DFT results

| Formula | Space group | System | Theory | E_form (E_F at midgap) [eV] |
|---|---|---|---|---|
| CuBeGaSe3 | Cm | N on Se's site, site 2a at 0.18 0 0.41, in the growth that favours it most | r²SCAN with HSE06 band edges | 1.39 |
| MgZnSe2 | Pmc21 | Zn on Mg's site, in the growth that favours it most | r²SCAN+rVV10 with HSE06 band edges | 0.00 |